## Ge, Nb at a substitutional site, at the measured lattice, charge -1, spin 1, about Td symmetry, nucleus: Ge with 3 Ge at 2.44 Å and 1 Nb at 2.53 Å, 2.53 Å from the atom with the most spin, mean of 4 alike
r2SCAN on HSE06 geometries results
remark: a mean over unlike nuclei or directions; the isotropic part lacks core polarization
⁷³Ge Fermi contact hyperfine interaction: 14.0 MHz
⁷³Ge dipolar hyperfine constant T (A∥ = a_iso + 2T): 0.39 MHz